Crystal; Space group; Method; m_e* [m_e]
CrSeS; C2/m; r2SCAN+rVV10; 0.46